* gaseous La(OH)(OEt)2, name: diethoxo(hydroxo)lanthanum: ωB97M-V without VV10//ωB97X-D3(BJ) (remark: not checked against measurements) rotationally averaged electronic polarisability in the static limit 16.1 Å3
* bare (110)-oriented RuAl surface, ordered monolayer of the amine C8H19N (R-NH2 → RNH2*, R = octyl): r2SCAN+rVV10 on rev-vdW-DF2 geometries (remark: this kind of calculation missed its lab check; r2SCAN+rVV10's magnetism here may be an artefact) molecular areal density of lowest energy per molecule (candidates 3.19, 3.99 and 5.32) 3.19 molecules/nm²
* amorphous indium gallium zinc oxide with an atomic ratio of In:Ga:Zn = 1:4:1, Ga atom (bonded to 4 O; 3.04 Å from the defect) at interstitial H (charge +1; as a hydroxyl; nearest metals Ga at 2.3 Å, In at 2.8 Å, Ga at 3.0 Å, Zn at 3.1 Å and Ga at 3.2 Å): r2SCAN (remark: not checked against measurements; a learned potential made the glass; includes a lasting rearrangement of the glass; without the cell's charged background, about 0.2 eV higher per unit of positive charge; with the core hole its sign may differ) ΔEB(Ga 1s, initial state) with respect to the pristine-film Ga average 0.18 eV, initial-state contribution to the Ga 1s binding energy shift, referenced to the same atom with no defect present 0.06 eV
* MoC in P-6m2, F trapped at a vacancy of Mo, F next to 5 Mo and 4 C, host C displaced off the lattice sites, including the vacancy's formation, F taken from F2 gas, removed Mo referred to the pure element: PBEsol on rescaled r2SCAN geometries (remark: not checked against measurements) E_sol (no ZPE) 4.68 eV, ΔE_sol (with r2SCAN ZPE correction) 4.71 eV
* aqueous cleavage of the Si-P bond of SiH2(OH)-PH2 (a cluster model of phosphorus-doped silicon) by HF2⁻ with NH4⁺, 3 additional explicit water molecules, 1 M preassociated etchant, associative pathway: B3LYP-D4/C-PCM (remark: this method missed its lab check) Gibbs free energy increase at 25 °C between the two points that define the ωB97M-V barrier 53.2 kJ/mol
* zincite (zinc monoxide), N atom occupying an O lattice site neighboring a Ga atom occupying a Zn lattice site, charge 0, Cs symmetry, local vibrational mode: the 3rd highest of 4, mainly a stretch of Zn-N: RPBE at r2SCAN's lattice (remark: its lab check passed, but had no case like this; may lie within the host's longitudinal optical band) ω_harm 597 cm⁻¹
* InGaZnO4 (R3m) with Pb on 11.1% of the Zn sites (1.4×10²¹ cm⁻³), crystal with Ga and Zn in separate layers, periodic array of neutral dopants, at the undoped r2SCAN lattice, no spin-orbit coupling: r2SCAN (remark: not checked against measurements) calculated mean energy of the in-gap impurity band above the valence band maximum 1.26 eV, calculated energy of the in-gap impurity band bottom with respect to the valence band edge 0.88 eV, calculated upper edge of the dopant-induced band in the gap with respect to the valence-band maximum 1.35 eV, in-gap impurity band filling 100 %, in-gap IB weight on Pb 27 %, weight on the first coordination shell of Pb of the impurity band (IB) within the bandgap 52 %
* the reaction HCHO* → CH2* + O* on Ru(0001) precovered with 1.9 (MeCp) per nm², 1.59 nm² cell: harmonic transition-state theory on RPBE//rev-vdW-DF2 lg(k_fwd/s⁻¹) at 200 °C 4.3, lg(k_fwd/s⁻¹) at 300 °C 5.8, lg(k_fwd/s⁻¹) at 400 °C 6.9, base-10 logarithm of the per-site reverse rate constant in s⁻¹ at 300 °C and unit coverages -2.1
* reaction Zr(Cp)* → Zr(cyclo[CCHCHCHCH])* + H* on Al-terminated D023-ZrAl3(110): optB88-vdW//rev-vdW-DF2 (remark: the same calculation in rev-vdW-DF2 missed its lab check) activation energy from the adsorbed reactant 1.83 eV
* 2H-tungsten(IV) selenide in No. 194, interstitial H neighboring an O atom occupying a Se lattice site, 2H polytype, at the measured lattice, charge +1, C3v symmetry, local vibrational mode: the 4th highest of 4, 2-fold degenerate: r2SCAN ω_harm 400 cm⁻¹, harmonic wavenumber with deuterium substituted for the hydrogen atom of the defect 374 cm⁻¹, ω_harm (¹⁶O→¹⁸O at defect O) 381 cm⁻¹
* amorphous In-Ga-Zn oxide (In:Ga:Zn = 2:1:3), O atom (bonded to 1 In and 4 Zn; 3.72 Å from the defect) at an O vacancy (charge +2; the missing O was bonded to 2 In and 2 Zn; nearest metals Zn at 1.8 Å, In at 2.6 Å, Zn at 2.6 Å, In at 2.7 Å and In at 3.4 Å): LAK on r2SCAN geometries (remark: such values missed their lab check; a learned potential made the glass; includes a lasting rearrangement of the glass) ¹⁷O QCC (C_Q) 0.55 MHz
* phosphosilicate glass (PSG) with P:Si = 1:8 (Si32P4O74 model), reaction P-O + H2S → P-SH + H-O of one molecule with one P-O bond, site selected as typical, P–O distance 1.58 Å, first shell of 4 O for the attacked P and 2 P for the leaving O, P–O–P = 132°: r2SCAN+rVV10 (remark: not checked against measurements; the glass is a bond-switching model) pre-reactive complex energy relative to the separated reactants (free molecule and empty glass) 0.30 eV
* InGaZnO4 (amorphous, quench rate = 3 K/ps), Ga atom (bonded to 5 O; 3.59 Å from the defect) at interstitial H (charge +1; as a hydroxyl; nearest metals In at 2.6 Å, In at 2.6 Å, In at 2.6 Å, Zn at 2.7 Å and Zn at 3.0 Å): r2SCAN (remark: not checked against measurements; a learned potential made the glass; without the cell's charged background, about 0.2 eV higher per unit of positive charge; with the core hole its sign may differ) ΔEB(Ga 1s, initial state) with respect to the pristine-film Ga average -0.12 eV, initial-state contribution to the Ga 1s binding energy shift, referenced to the same atom with no defect present 0.04 eV
* gas-phase ion-pair formation e⁻ + P(iPr)3 → P(iPr)2⁻ + iPr⁺ + e⁻: B2GP-PLYP-D3(BJ)//ωB97X-D3(BJ) (remark: not checked against measurements) Eth (thermochemical, 0 K) 9.18 eV
* Mo/o-ZrO2/Mo stack in short circuit ((001)-oriented Pca2_1 film, (110)-oriented metal), 8 cation planes thick, bcc Mo strained to fit the film, abrupt single-domain model, polarization counted from cubic fluorite, with 1/2 F added for each outermost cation at its top interface, polarized away from the top interface: LDA on r2SCAN+rVV10 geometries (remark: not checked against measurements) out-of-plane electric field in the film (negative when opposite to the polarization) -0.2 MV/cm
* clean, distorted cubic TaN(100) surface, C atom (bonded to 3 H and N; one of 4 alike) of intact adsorbed Hf(NEtMe)4, adsorption density 0.65 nm⁻²: r2SCAN ΔSCF on r2SCAN+rVV10 geometries (remark: not checked against measurements; the thin slab distorts; the surface is metastable, as it has a lower form; the slab is probably too thin, so it may be 0.4 eV off) initial-state part of the C 1s shift (relative to C bonded to 3 H and N in gaseous Hf(NEtMe)4, a mean over 4 such atoms, after adding the adsorbate-free surface's work function) 1.00 eV
* wet-etch step in which aqueous F⁻ breaks the Si-C bond of the SiC or SiCO model cluster SiF3-CH2Si(OH)3, explicit solvation by 3 further H2O, 1 mol dm⁻³ etchant, by an associative mechanism: r2SCAN-D4/SMD//B3LYP-D4 (remark: this method missed its lab check) Gibbs free energy change from the separated reactants to the product complex at 25 °C -117.9 kJ/mol
* an O vacancy with added N near the interface of amorphous Al2O3 on amorphous InGa3Zn2O8, 1.1 Å into the amorphous InGa3Zn2O8 from interface 1: HSE06 (remark: one site in one model; the passivant doesn't stay bonded at the defect; includes a wider rearrangement of the stack; an unsure charge correction; its depth differs with its charge; this method missed its lab check) +5/+4 trap level above the valence band edge of amorphous InGa3Zn2O8 1.34 eV
* RhCl(CO)2* → Rh(CO)2* + Cl* on Rh(211) already carrying 10.3 × 10¹⁴ B adatoms/cm², 1.07 nm² of surface per periodic cell: rev-vdW-DF2 d(Rh–Cl) at the transition state for the bond being cleaved 3.17 Å, imaginary frequency of the transition state (magnitude, rigid slab) 55 cm⁻¹, net QTAIM charge on the adsorbate in the transition state -0.71 e, ZPE correction to the forward barrier -0.01 eV
* monoclinic zirconium(IV) oxide, Pd atom occupying a Zr lattice site, charge -3, spin 1/2, about C1 symmetry, nucleus: O with 3 Zr at 2.12 to 2.17 Å and 1 Pd at 2.26 Å, 2.26 Å from the atom with the most spin: HSE06 smallest-magnitude principal value of the ¹⁷O hyperfine tensor -41.3 MHz, ¹⁷O HFC principal value Aii (second largest in magnitude) -41.7 MHz, ¹⁷O HFC principal value Aii (greatest in magnitude) -77.3 MHz, core correction A1c to the ¹⁷O Fermi-contact hyperfine coupling 9.17 MHz
* transition state of sulfur in-diffusion at the silicon-terminated Mo3Si(110) surface, 1.5 sulfur atoms nm⁻², on the path linking the energetically preferred shallow (≤ 2.15 Å) and deeper (2.15–4.3 Å) subsurface positions: rev-vdW-DF2 maximum displacement of the host atoms 0.72 Å, host-lattice strain energy 4.43 eV
* rutile tin(IV) oxide in No. 136, Zn atom occupying a Sn lattice site neighboring a N atom occupying an O lattice site, charge +2, spin 1/2, about C1 symmetry, nucleus: Zn with 3 O at 1.86 to 1.91 Å and 1 N at 2.17 Å, part of the defect, 2.17 Å from the atom with the most spin: r2SCAN on HSE06 geometries (remark: the isotropic part lacks core polarization) a_iso(⁶⁷Zn) -1.37 MHz, b(⁶⁷Zn) (hyperfine convention A∥ = a + 2b) 5.27 MHz
* a free-standing (101) film of 8 cation layers cut from polar orthorhombic (Pca21) HfO2, polar axis c, with 1 HF taken up on each face per 36 Å² cell: r2SCAN+rVV10 (remark: not checked against measurements; it may have no barrier to the lower form; sensitive to the arrangement of H; only metastable) vacuum level (VL) offset of the +P face with respect to the −P face -2.61 eV
* single Mo_Si defect in the first atomic layer of Ti5Si3(0001) (Si/Ti termination): BEEF-vdW on rescaled rev-vdW-DF2 geometries (remark: the same calculation in rev-vdW-DF2 missed its lab check on pure metals) substitution energy of Mo for Si relative to bulk Mo and bulk Si 2.41 eV, energy change on moving the impurity to this site from an equivalent site 5.1 Å below the surface -0.52 eV